First-principles data

| crystal | symmetry | case | functional | remark | result |
|---|---|---|---|---|---|
| Sc₂ZnSi | P4/mmm, no. 123 | at 4.5 GPa | DFT (LDA) | - | mean atomic volume 16.2 Å3/atom |
| Mo₂ReS₃Se₃ | - | 2D sheet | MS2 | doubtful | work function φ 4.17 eV |